Calculated properties

Task: estimate the r2SCAN+rVV10//rev-vdW-DF2 result for cyclo[CCCH(O)CHCH]_ad → CHCHCCCHO_ad on the (321) surface of Mo (remark: the same calculation in rev-vdW-DF2 missed its lab check).
Answer: activation barrier from the adsorbed reactant 0.41 eV

Task: estimate the rev-vdW-DF2 result for the reaction C2H5* → C2H4* + H* on Ir(111) (remark: this method missed its lab check).
Answer: activation barrier from the adsorbed reactant 0.41 eV

Q: What does r2SCAN+rVV10//rev-vdW-DF2 give for cyclo[C(CH₂CH₃)CH₂CH₂CH₂CH₂CH₂]_ads → cyclo[C(CH₂CH₃)CH₂CH₂CH₂CH₂CH]_ads + H_ads at the ruthenium (0001) surface (remark: the same calculation in rev-vdW-DF2 missed its lab check)?
A: The activation barrier from the adsorbed reactant is 0.52 eV.

Task: estimate the r2SCAN+rVV10//rev-vdW-DF2 result for the dissociation step *RhCl(CO) → *RhCl + *CO on the (211) facet of Rh (remark: the same calculation in rev-vdW-DF2 missed its lab check; the slab's lower magnetic state isn't used).
Answer: activation barrier from the adsorbed reactant 0.30 eV